Computed values

Formula, Case, Method, Remark, Zr 3d5/2 XPS peak position on a binding-energy scale zeroed at the adsorbate-free surface's vacuum level and calibrated with one measured line [eV]
α-cristobalite SiO2(101) with 4.9 single silanols per nm², "Zr atom (in Cl3H2HfO3Zr; bonded to 2 O and 3 Cl) of the adsorbed product of the step Hf-O-H* + ZrCl4 → Hf-O-ZrCl3* + HCl (earlier: HfCl4 binds at O-H and loses Cl as HCl, then H2O replaces the grafted group's Cl with OH, releasing HCl (three times)), coverage 0.61 per nm²", HSE06 ΔSCF on r²SCAN+rVV10 geometries, "its lab check passed, but had no case like this; its calibration, in a metal, may not carry over; the product may have lower forms; less sure for a transition metal in a compound", 188.22